[r²SCAN] BeAl2SiO6 in Cmce, (010) surface: surface energy = 1.62 J/m2